Computed values

## ScTi2Co2 in #139
r2SCAN results
maximum ρλ over the transport axes: 16.9 ×10⁻¹⁶ Ω m²

## BaAg2Au3 in #63
r2SCAN results
maximum ρλ over the transport axes: 27.2 ×10⁻¹⁶ Ω m²

## Rh2In3 in #164
r2SCAN results
maximum ρλ over the transport axes: 12.6 ×10⁻¹⁶ Ω m²

## In2Sn5 in #71
r2SCAN results
maximum ρλ over the transport axes: 14.5 ×10⁻¹⁶ Ω m²

## NiCu3 in #65
r2SCAN results
maximum ρλ over the transport axes: 9.23 ×10⁻¹⁶ Ω m²
transport spin polarization: 21 %

## SrRhAgP in #129
r2SCAN results
maximum ρλ over the transport axes: 52.4 ×10⁻¹⁶ Ω m²

## ZrTiCo11 in #44
r2SCAN results
maximum ρλ over the transport axes: 19.1 ×10⁻¹⁶ Ω m²
transport spin polarization: 55 %

## Pt8InAl2 in #12
r2SCAN results
maximum ρλ over the transport axes: 18.7 ×10⁻¹⁶ Ω m²

## UCuP2 in I4/mmm
r2SCAN results
maximum ρλ over the transport axes: 57.4 ×10⁻¹⁶ Ω m²
transport spin polarization: -63 %

## Hf3Nb3Al2 in #47
r2SCAN results
maximum ρλ over the transport axes: 19.5 ×10⁻¹⁶ Ω m²

## Ti2Mo in I4/mmm
r2SCAN results
maximum ρλ over the transport axes: 14.5 ×10⁻¹⁶ Ω m²
transport spin polarization: 18 %

## CoRh3Sb4 in Pm
r2SCAN results
maximum ρλ over the transport axes: 30.5 ×10⁻¹⁶ Ω m²